Task: estimate the PBEsol result for the (11-20) face of Cd3ZnS3Te in P3m1 (10.3 Å slab).
Answer: electron affinity (EA) 4.12 eV

Q: What does MACE-MPA-0 (machine-learned potential) give for the (110) face of WRu2Zn in P4/mmm (6.5 Å slab)?
A: The surface energy σ is 2.22 J/m^2.